Computed values

Hf4Ir2In5 (space group P2/m)
functional: r2SCAN meta-GGA
mass density: 12.11 g/cm3
ΔE vs. competing phases: 29 meV/atom
cohesive energy per atom: 5.27 eV/atom
D(E$_{F}$): 0.35 per eV per atom

GaRh$_{3}$Mg$_{3}$ (space group I4mm)
functional: DFT-LDA
mass density: 7.30 g/cm3
D(E$_{F}$): 0.27 per eV per atom

kappa-phase W$_{4}$Hf$_{9}$B
functional: r2SCAN meta-GGA
mass density: 14.47 g/cm3
ΔE vs. competing phases: 12 meV/atom
cohesive energy per atom: 6.98 eV/atom
D(E$_{F}$): 0.54 per eV per atom

AlZr$_{4}$N$_{2}$ (space group P6$_{3}$/mmc)
functional: r2SCAN meta-GGA
mass density: 6.07 g/cm3
ΔE vs. competing phases: 103 meV/atom
cohesive energy per atom: 6.37 eV/atom
D(E$_{F}$): 0.40 per eV per atom

Ruddlesden–Popper TiLaKO$_{4}$
functional: r2SCAN meta-GGA
mass density: 4.85 g/cm3
ΔE vs. competing phases: -23 meV/atom
cohesive energy per atom: 6.23 eV/atom

1T-tantalum disulfide (space group P-3m1)
functional: optB86b-vdW
mass density: 7.07 g/cm3
ΔE vs. competing phases: 20 meV/atom
D(E$_{F}$): 0.50 per eV per atom
experimental value: density 7.16 g/cm³ (1s, x-ray)

strontium vanadate fluorapatite (Sr$_{5}$V$_{3}$O$_{12}$F)
functional: r2SCAN+rVV10
mass density: 4.19 g/cm3
ΔE vs. competing phases: -13 meV/atom
cohesive energy per atom: 6.11 eV/atom

BiZr (space group Cmcm)
functional: r2SCAN meta-GGA
mass density: 9.82 g/cm3
ΔE vs. competing phases: -50 meV/atom
cohesive energy per atom: 4.45 eV/atom
D(E$_{F}$): 0.63 per eV per atom